Calculated properties

- Na6(BO4)(BO3) (space group No. 4): HSE06 hybrid DFT theoretical band gap Eg 5.00 eV
- Ca2GeO4 (space group Pnma), (100) surface: r2SCAN meta-GGA E_surf 0.98 J m⁻²
- NdTa3O9 (space group No. 26): r2SCAN meta-GGA (remark: 4f levels left out) theoretical band gap Eg 3.08 eV
- Li3Ba2AgTe4 (space group No. 164): HSE06 hybrid DFT theoretical lowest direct bandgap 2.46 eV, theoretical band gap including spin-orbit coupling 2.20 eV
- KZr4Ge4Sb2Te2 (space group No. 139): r2SCAN+rVV10 cell volume per atom 22.8 Å^3/atom
- Ca3TeSe2 (space group No. 194): r2SCAN+rVV10 modulus of rigidity (G) 33 GPa, Young's modulus 81 GPa
- KBa5Po(BO3)3 (space group No. 140), H in an interstitial position: the study of a defect in DD-RSH-CAM (with r2SCAN's lattice and size correction) depth of the defect donor level below the conduction band edge (DD-RSH-CAM functional) 2.10 eV, defect acceptor ionization energy EA − EV from DD-RSH-CAM 0.53 eV, distance of the deepest charge transition level from the closer band edge, calculated with DD-RSH-CAM 0.53 eV, H⁺ interstitial formation energy for EF at the top of the valence band (DD-RSH-CAM, chemical potential set by H2 gas) 0.75 eV
- SrThW4Si4C2 (space group No. 123): r2SCAN meta-GGA surface energy for the energetically favored orientation and termination 0.48 J m⁻², work function ϕ of the energetically favoured termination of the easiest-to-form crystal face 2.40 eV
- Ti6Ni17Ge4Si3 (space group No. 139), neutral vacancy on the Ni sublattice: r2SCAN meta-GGA change in net magnetic moment per vacancy 0.00 μ_B
- Cs2AgH2I2F3 (space group No. 5), (010) surface: r2SCAN+rVV10 E_surf 0.26 J m⁻²
- Ti5AlSb3 (space group Cmcm): r2SCAN meta-GGA crystallographic density Dx 6.30 g/cm^3, energy relative to competing phases 108 meV/atom, energy of cohesion 4.30 eV atom⁻¹, total DOS at the Fermi energy 0.53 per eV per atom
- ZrAl26B54 (space group No. 191): r2SCAN meta-GGA theoretical band gap Eg 0.00 eV
- K3Cr2V2F13 (space group No. 139): r2SCAN meta-GGA bulk modulus B 72 GPa
- CuHgInTe3 (space group Cm): HSE06 hybrid DFT theoretical lowest direct bandgap 0.55 eV, theoretical band gap including spin-orbit coupling 0.32 eV
- delafossite LaCuO2 (space group No. 166): r2SCAN meta-GGA bulk modulus B 108 GPa [experiment: bulk modulus 154 GPa (delafossite, powder, 298 K, 3rd-order Birch-Murnaghan fit, high-pressure XRD)]
- La3Fe2Sb6 (space group P21/m), (10-1) surface: r2SCAN meta-GGA E_surf 0.76 J m⁻²